Compound  Case  Theory  Remark  Result
surface reaction CH3OH(ads) → CH2OH(ads) + H(ads) on Ru(10-15) precovered with 1.8 ethylcyclopentadienyl groups per nm²  slab area 1.69 × 10⁻¹⁴ cm² per cell  harmonic transition-state theory on RPBE//rev-vdW-DF2  -  log10 of the rate constant of the forward reaction in s⁻¹ at 200 °C 6.7; log10 of the rate constant of the forward reaction in s⁻¹ at 300 °C 7.8; log10 of the rate constant of the forward reaction in s⁻¹ at 400 °C 8.5; log10(k_rev/s⁻¹) at 300 °C, per site at unit coverages 3.8
AlH2F(ads) → AlHF(ads) + H(ads) on Al-terminated Ni2Al3(10-11)  -  harmonic transition-state theory on RPBE//rev-vdW-DF2  -  log10 of the rate constant of the forward reaction in s⁻¹ at 200 °C 8.8; log10 of the rate constant of the forward reaction in s⁻¹ at 300 °C 9.5; log10 of the rate constant of the forward reaction in s⁻¹ at 400 °C 10.1; log10(k_rev/s⁻¹) at 300 °C, per site at unit coverages 8.0; common logarithm of the reaction probability per molecule striking the surface from the gas at 300 °C 0.0
reaction Ti(N(CH3)2)3(Cp)* → Ti(N(CH3)2)2(Cp)* + N(CH3)2* on Si-terminated C54-TiSi2(111) precovered with 7.7 CH3 per nm²  slab area 1.82 × 10⁻¹⁴ cm² per cell  harmonic transition-state theory on rev-vdW-DF2  this method missed its lab check on clean surfaces' barriers; the surface itself rearranges; an adsorbed state may be short-lived; the barrier may be too high, as the path starts above the reactants' lowest state; the layer rearranges into a higher form than its reference, and a lower one may exist; may be too fast, as any rise to the separated fragments isn't counted  log10 of the rate constant of the forward reaction in s⁻¹ at 200 °C -11.6; log10 of the rate constant of the forward reaction in s⁻¹ at 300 °C -7.5; log10 of the rate constant of the forward reaction in s⁻¹ at 400 °C -4.7
the reaction Co(iPr-amd)2* → Co(CH3CH(CH3)NC(CH2)NCH(CH3)CH3)(iPr-amd)* + H* on Si-terminated CoSi2(111) precovered with 6.1 H per nm²  1.49 nm² cell, iPr-amd: N,N'-diisopropylacetamidinate  harmonic transition-state theory on RPBE//rev-vdW-DF2  may be too fast, as any rise to the separated fragments isn't counted; may be bound too weakly, as this method favours another spin; the reactant is unbound in this method, so this means little  log10 of the rate constant of the forward reaction in s⁻¹ at 200 °C 3.9; log10 of the rate constant of the forward reaction in s⁻¹ at 300 °C 5.4; log10 of the rate constant of the forward reaction in s⁻¹ at 400 °C 6.5
CH3C(CH3)NCHCHN(ads) → CH3C(CH2)NCHCHN(ads) + H(ads) on Al-terminated NiAl(100)  -  harmonic transition-state theory on r2SCAN+rVV10//rev-vdW-DF2  the same calculation in rev-vdW-DF2 missed its lab check on barriers  log10 of the rate constant of the forward reaction in s⁻¹ at 200 °C 2.4; log10 of the rate constant of the forward reaction in s⁻¹ at 300 °C 4.4; log10 of the rate constant of the forward reaction in s⁻¹ at 400 °C 5.8; log10(k_rev/s⁻¹) at 300 °C, per site at unit coverages -1.0
reaction Al(CH3CH(CH2)CH3)2* → Al(CH3CH(CH2)CH3)* + CH3CH(CH2)CH3* on Al/Cu-terminated η2-CuAl(001) (axes b < c < a)  -  harmonic transition-state theory on RPBE//rev-vdW-DF2  -  log10 of the rate constant of the forward reaction in s⁻¹ at 200 °C 11.1; log10 of the rate constant of the forward reaction in s⁻¹ at 300 °C 11.4; log10 of the rate constant of the forward reaction in s⁻¹ at 400 °C 11.7; log10(k_rev/s⁻¹) at 300 °C, per site at unit coverages 6.2
bond-breaking step MoO2I2* → MoO2I* + I* on hydrogen-precovered molybdenum (110), 10.7 H nm⁻²  slab area 1.12 × 10⁻¹⁴ cm² per cell  harmonic transition-state theory on r2SCAN+rVV10//rev-vdW-DF2  the same calculation in rev-vdW-DF2 missed its lab check on clean surfaces' barriers; it may split as it lands; may be too fast, as any rise to the separated fragments isn't counted  log10 of the rate constant of the forward reaction in s⁻¹ at 200 °C 11.3; log10 of the rate constant of the forward reaction in s⁻¹ at 300 °C 11.5; log10 of the rate constant of the forward reaction in s⁻¹ at 400 °C 11.6
the reaction Ir(MeCp)(chd)* → Ir(chd)* + (MeCp)* on Ir(111) precovered with 5.6 NH per nm²  1.61 nm² cell, chd: 1,3-cyclohexadiene  harmonic transition-state theory on r2SCAN+rVV10//rev-vdW-DF2  the same calculation in rev-vdW-DF2 missed its lab check on clean surfaces' barriers; the layer has a lower arrangement that the search missed; the search may have missed a lower arrangement of the layer; DFT didn't follow the whole path; may be too fast, as any rise to the separated fragments isn't counted  log10 of the rate constant of the forward reaction in s⁻¹ at 200 °C -6.9; log10 of the rate constant of the forward reaction in s⁻¹ at 300 °C -3.3; log10 of the rate constant of the forward reaction in s⁻¹ at 400 °C -0.8; log10 γ (reaction probability per gas-phase collision with the surface, no blocking by the layer, 300 °C) -11.0
reaction Cu(P(CH3)3)(Cp)* → Cu(P(CH3)3)* + (Cp)* on Al-terminated θ-CuAl2(001) precovered with 21.9 Cu per nm²  slab area 1.83 × 10⁻¹⁴ cm² per cell  harmonic transition-state theory on r2SCAN+rVV10//rev-vdW-DF2  the same calculation in rev-vdW-DF2 missed its lab check on clean surfaces' barriers; an adsorbate's ring lies on the surface, and has nearly left its metal; it may split as it lands; the layer has a lower arrangement that the search missed; the saddle has no imaginary mode on a rigid slab; the layer is metastable; may be too fast, as any rise to the separated fragments isn't counted  log10 of the rate constant of the forward reaction in s⁻¹ at 200 °C 12.3; log10 of the rate constant of the forward reaction in s⁻¹ at 300 °C 12.4; log10 of the rate constant of the forward reaction in s⁻¹ at 400 °C 12.4
the reaction Al(N(CH3)2)2(Cp)* → Al(N(CH3)2)2* + (Cp)* on Al/Ru-terminated RuAl(110)  -  harmonic transition-state theory on optB88-vdW//rev-vdW-DF2  the same calculation in rev-vdW-DF2 missed its lab check on barriers; an adsorbate's ring lies on the surface, and has nearly left its metal  log10 of the rate constant of the forward reaction in s⁻¹ at 200 °C 6.3; log10 of the rate constant of the forward reaction in s⁻¹ at 300 °C 7.7; log10 of the rate constant of the forward reaction in s⁻¹ at 400 °C 8.7
SiH4* + Cl* → SiH3* + HCl* on Rh(211) predosed to 5.6 Cl per nm²  slab area 1.07 × 10⁻¹⁴ cm² per cell  harmonic transition-state theory on rev-vdW-DF2  this method missed its lab check on clean surfaces' barriers; an adsorbed state may be short-lived; only a state on top of the layer, and a chemisorbed one may have been missed; it may split as it lands; only an estimate, as no saddle converged  log10 of the forward rate constant in site⁻¹ s⁻¹ at 200 °C and unit coverages 8.2; log10 of the forward rate constant in site⁻¹ s⁻¹ at 300 °C and unit coverages 8.7; log10 of the forward rate constant in site⁻¹ s⁻¹ at 400 °C and unit coverages 9.0
surface reaction AlClI2* → AlI2* + Cl* on CoAl (110), Al/Co-terminated, carrying 6.6 Cl per nm² beforehand  slab area 0.91 × 10⁻¹⁴ cm² per cell  harmonic transition-state theory on r2SCAN+rVV10//rev-vdW-DF2  the same calculation in rev-vdW-DF2 missed its lab check on clean surfaces' barriers; the energy of spin polarization is rev-vdW-DF2's; the layer rearranges into a higher form than its reference, and a lower one may exist; the program warned about an electronic state; no saddle was found on the path; the slab's lower magnetic state isn't used; may be too fast, as any rise to the separated fragments isn't counted  log10 of the rate constant of the forward reaction in s⁻¹ at 200 °C 6.6; log10 of the rate constant of the forward reaction in s⁻¹ at 300 °C 7.8; log10 of the rate constant of the forward reaction in s⁻¹ at 400 °C 8.7
reaction Ni(dmap)2* → Ni(CH3N(CH3)CH2C(CH3)O)(dmap)* + H* on Ni/Si-terminated NiSi(111) precovered with 3.9 I per nm²  1.54 nm² cell, dmap: 1-dimethylamino-2-propoxide  harmonic transition-state theory on rev-vdW-DF2  this method missed its lab check on clean surfaces' barriers; the saddle has no imaginary mode on a rigid slab; may be too fast, as any rise to the separated fragments isn't counted  log10 of the rate constant of the forward reaction in s⁻¹ at 200 °C -7.8; log10 of the rate constant of the forward reaction in s⁻¹ at 300 °C -4.1; log10 of the rate constant of the forward reaction in s⁻¹ at 400 °C -1.4
Me-amd loss from adsorbed Al(Me-amd)(CH3) on Co(0001), giving adsorbed Al(CH3) and adsorbed Me-amd  Me-amd: N,N'-dimethylacetamidinate  harmonic transition-state theory on r2SCAN+rVV10//rev-vdW-DF2  the same calculation in rev-vdW-DF2 missed its lab check on barriers  log10 of the rate constant of the forward reaction in s⁻¹ at 200 °C 6.9; log10 of the rate constant of the forward reaction in s⁻¹ at 300 °C 7.8; log10 of the rate constant of the forward reaction in s⁻¹ at 400 °C 8.4; log10(k_rev/s⁻¹) at 300 °C, per site at unit coverages 9.0
CHCHCCHC* → CHCCHC* + CH* on the Si-terminated HfSi(210) surface (b < c < a)  -  harmonic transition-state theory on r2SCAN+rVV10//rev-vdW-DF2  the same calculation in rev-vdW-DF2 missed its lab check on barriers  log10 of the rate constant of the forward reaction in s⁻¹ at 200 °C -3.8; log10 of the rate constant of the forward reaction in s⁻¹ at 300 °C -0.7; log10 of the rate constant of the forward reaction in s⁻¹ at 400 °C 1.4; log10(k_rev/s⁻¹) at 300 °C, per site at unit coverages 4.4
the reaction cyclo[CH(Si)CHCHCHCH]* → (Cp)* + Si* on Mo/Si-terminated tetragonal MoSi2(110)  -  harmonic transition-state theory on RPBE//rev-vdW-DF2  -  log10 of the rate constant of the forward reaction in s⁻¹ at 200 °C 8.8; log10 of the rate constant of the forward reaction in s⁻¹ at 300 °C 9.6; log10 of the rate constant of the forward reaction in s⁻¹ at 400 °C 10.1; log10(k_rev/s⁻¹) at 300 °C, per site at unit coverages 10.4
reaction Ir(cyclo[CCHCHCHCH])* → Ir* + cyclo[CCHCHCHCH]* on Si-terminated IrSi(011) (axes b < a < c) precovered with 15.3 Si per nm²  slab area 1.57 × 10⁻¹⁴ cm² per cell  harmonic transition-state theory on r2SCAN+rVV10//rev-vdW-DF2  the same calculation in rev-vdW-DF2 missed its lab check on clean surfaces' barriers; an adsorbed state may be short-lived; the saddle has no imaginary mode on a rigid slab; the layer is metastable  log10 of the rate constant of the forward reaction in s⁻¹ at 200 °C -1.7; log10 of the rate constant of the forward reaction in s⁻¹ at 300 °C 0.9; log10 of the rate constant of the forward reaction in s⁻¹ at 400 °C 2.8
reaction HfCp2(NH)* + H* → HfCp(NH)* + CpH* on Hf/N-terminated HfN(100)  -  harmonic transition-state theory on rev-vdW-DF2  this method missed its lab check on barriers; an adsorbate's ring lies on the surface, and has nearly left its metal; the saddle is only one stage's, and another may be higher; the barrier may be far too high, as the path may not begin at the reactant's lowest pose; DFT didn't follow the whole path  log10 of the forward rate constant in site⁻¹ s⁻¹ at 200 °C and unit coverages -7.7; log10 of the forward rate constant in site⁻¹ s⁻¹ at 300 °C and unit coverages -4.1; log10 of the forward rate constant in site⁻¹ s⁻¹ at 400 °C and unit coverages -1.6
reaction Zr(CH3O)(MeCp)* → Zr(MeCp)* + CH3O* on Si-terminated ZrSi2(021) (axes c < a < b)  -  harmonic transition-state theory on r2SCAN+rVV10//rev-vdW-DF2  the same calculation in rev-vdW-DF2 missed its lab check on barriers  log10 of the rate constant of the forward reaction in s⁻¹ at 200 °C 5.8; log10 of the rate constant of the forward reaction in s⁻¹ at 300 °C 7.1; log10 of the rate constant of the forward reaction in s⁻¹ at 400 °C 8.0; log10(k_rev/s⁻¹) at 300 °C, per site at unit coverages 3.2
reaction Al(CH3CH(CH2)CH3)2(MeCp)* → Al(CH3CH(CH2)CH3)(MeCp)* + CH3CH(CH2)CH3* on Al-terminated D023-ZrAl3(110)  -  harmonic transition-state theory on optB88-vdW//rev-vdW-DF2  the same calculation in rev-vdW-DF2 missed its lab check on barriers  log10 of the rate constant of the forward reaction in s⁻¹ at 200 °C 11.9; log10 of the rate constant of the forward reaction in s⁻¹ at 300 °C 12.0; log10 of the rate constant of the forward reaction in s⁻¹ at 400 °C 12.2; log10(k_rev/s⁻¹) at 300 °C, per site at unit coverages 6.3; common logarithm of the reaction probability per molecule striking the surface from the gas at 300 °C 0.0
splitting of surface-bound AlI3 into adsorbed AlI2 and one iodine adatom on the aluminum-terminated (110) face of Al3Ti precovered with 15.0 fluorine atoms per square nanometer  slab area 1.4 × 10⁻¹⁴ cm² per cell  harmonic transition-state theory on optB88-vdW//rev-vdW-DF2  the same calculation in rev-vdW-DF2 missed its lab check on clean surfaces' barriers; the surface itself rearranges; it may split as it lands; the layer has a lower arrangement that the search missed; the layer rearranges into a higher form than its reference, and a lower one may exist; may include a further rebuilding of the surface; only an estimate, as no saddle converged; may be too fast, as any rise to the separated fragments isn't counted  log10 of the rate constant of the forward reaction in s⁻¹ at 200 °C -1.3; log10 of the rate constant of the forward reaction in s⁻¹ at 300 °C 1.1; log10 of the rate constant of the forward reaction in s⁻¹ at 400 °C 2.8
SiH2F2(ads) → SiHF2(ads) + H(ads) on Si-terminated Mo5Si3(110)  -  harmonic transition-state theory on optB88-vdW//rev-vdW-DF2  the same calculation in rev-vdW-DF2 missed its lab check on barriers; the barrier may be too low, as DFT didn't follow the whole path; it probably has a faster way to split  log10 of the rate constant of the forward reaction in s⁻¹ at 200 °C 12.4; log10 of the rate constant of the forward reaction in s⁻¹ at 300 °C 12.4; log10 of the rate constant of the forward reaction in s⁻¹ at 400 °C 12.4; log10(k_rev/s⁻¹) at 300 °C, per site at unit coverages 6.1; common logarithm of the reaction probability per molecule striking the surface from the gas at 300 °C 0.0
scission of surface-bound CCHCHCCO into surface-bound CCHCHC and CO on Pt(111)  -  harmonic transition-state theory on RPBE//rev-vdW-DF2  -  log10 of the rate constant of the forward reaction in s⁻¹ at 200 °C 3.4; log10 of the rate constant of the forward reaction in s⁻¹ at 300 °C 5.1; log10 of the rate constant of the forward reaction in s⁻¹ at 400 °C 6.3; log10(k_rev/s⁻¹) at 300 °C, per site at unit coverages 0.1
SiH2I2(ads) → SiHI2(ads) + H(ads) on Si-terminated NbSi2(10-12), CH3O-precovered at 7.8 nm⁻²  slab area 1.53 × 10⁻¹⁴ cm² per cell  harmonic transition-state theory on rev-vdW-DF2  this method missed its lab check on clean surfaces' barriers; the surface itself rearranges; it may split as it lands; the barrier may be too high, as the path starts above the reactants' lowest state; the layer rearranges into a higher form than its reference, and a lower one may exist; the barrier may be too low, as DFT didn't follow the whole path  log10 of the rate constant of the forward reaction in s⁻¹ at 200 °C -1.8; log10 of the rate constant of the forward reaction in s⁻¹ at 300 °C 0.8; log10 of the rate constant of the forward reaction in s⁻¹ at 400 °C 2.6